Calculated properties

PBEsol ΔSCF on r2SCAN+rVV10 geometries predicts that a surface Ir atom (bonded to 9 Ir, and to Br of the adsorbate; 1.2 Å below the adsorbate-free surface's top heavy atom; one of 2 alike) beside intact adsorbed SiBr4 on Ir(111)-(2×2)-O (θ = 1/4, fcc sites) (coverage 0.98 per nm²) (remark: its lab check passed, but had no case like this; at best metastable, as a reacted form is lower) has a core-level Ir 4f7/2 binding energy (from the Fermi level, calibrated to one measured line) of 60.48 eV and a core-level Ir 4f7/2 binding-energy shift (relative to the substrate's own line) of -0.33 eV.